1. θ-TaN in P-6m2, no. 187, dilute Sr at the Ta position: r2SCAN (remark: with a chemical potential of -1.59 eV for the replaced atom) E_sol relative to the pure solute element 3.79 eV
2. foordite (SnNb2O6), In at the Sn position, at the allowed chemical potentials that minimize its formation energy: r2SCAN with HSE06 band edges E_form (EF at midgap) 1.01 eV
3. OsSbSe in P21/c, no. 14, I at the Se position, at the allowed chemical potentials that minimize its formation energy: r2SCAN with HSE06 band edges formation energy (charge +1, Fermi level at VBM) 1.59 eV, formation energy (charge 0, Fermi level at VBM) 2.84 eV, formation energy (charge -1, Fermi level at VBM) 4.15 eV
4. HfCo2Si2 in I4/mmm, no. 139, (103) slab, Co-terminated, with Si beneath: r2SCAN WF 4.55 eV
5. Sr2CaReO6 in P21/c, no. 14, (10-1) slab, O-terminated, with O beneath: r2SCAN sphere-integrated magnetic moment of the topmost rhenium atoms 0.22 Bohr magnetons
6. Ba2GeSb4S10 in P42/mbc, no. 135, Ge on the Sb site, Wyck. 8h, x/a = 0.13, y/b = 0.41, z/c = 0: r2SCAN+rVV10 with HSE06 band edges unpaired electron count at charge +1 0.00, unpaired electron count at charge 0 1, unpaired electron count at charge -1 0.00
7. Ge3SiO8 in P3221, no. 154, (20-21) slab, O-terminated, with 3 O beneath, from the bulk band edges: HSE06 E_vac − E_CBM 4.63 eV
8. molybdenite (MoS2) in P63/mmc, no. 194, Ir at the Mo position: DD-RSH-CAM (remark: further charges may be stable) (+/0) thermodynamic transition level above the valence band edge 0.47 eV, donor ionization energy (+/0) 1.01 eV, acceptor ionization energy (0/-) 0.83 eV, (0/-) thermodynamic transition level below the conduction band edge 0.65 eV
9. Gd2MoO6 in C2/c, no. 15, (110) slab, O-terminated, with O, O, Mo, 2 O, Gd and O beneath, from the bulk band edges: HSE06 E_vac − E_CBM 5.15 eV
10. MgO in Fm-3m, Al on Mg's site, in the growth that favours it most: r2SCAN with HSE06 band edges (remark: further charges may be stable) formation energy (charge +1, Fermi level at VBM) -3.99 eV, formation energy (charge 0, Fermi level at VBM) 2.50 eV
11. SrAu6In4 in P-6, no. 174, (0001) slab, SrAu3In-terminated, with Au3In3 beneath and, on the other side, Au3In3-terminated, with SrAu3In beneath: r2SCAN mean surface energy γ 0.76 J m-2, isotropic part of the mean tensile surface stress 1.5 N/m
12. minrecordite CaZn(CO3)2, Li at the Zn position: r2SCAN with HSE06 band edges (remark: further charges may be stable) acceptor ionization energy (0/-) 1.45 eV, (0/-) thermodynamic transition level below the conduction band edge 4.73 eV
13. Sr9Sn3O2 in P-3m1, (10-10) surface, ending in half a plane of Sr over SrSnO, 2 Sr and SrSn, from the bulk band edges: r2SCAN E_vac − E_CBM 2.16 eV
14. Pb3(AsO4)2 in R-3m, no. 166, (10-14) slab, O-terminated, with 2 O, As and Pb beneath, from the bulk band edges: HSE06 VBM depth below vacuum 7.89 eV
15. chalcopyrite ZnSnP2 in I-42d, no. 122, Gd at the Zn position: HSE06 (remark: 4f levels left out) (+/0) thermodynamic transition level above the valence band edge 1.66 eV, donor ionization energy (+/0) 0.01 eV
16. Ca3Al2P4 in C2/c, C on P's site, site 8f at 0.16 0.09 0.94: HSE06 acceptor ionization energy (0/-) 0.28 eV, (0/-) thermodynamic transition level below the conduction band edge 1.65 eV